Q: What does r2SCAN meta-GGA give for a neutral V_O center in YMnTi2O6 in P4_2/nmc, tetragonal (O-rich)?
A: The E_f is 5.99 eV.

Q: What does r2SCAN+rVV10 give for SrLu2Hf4S12 in C2/m, monoclinic?
A: The theoretical direct band gap is 2.34 eV.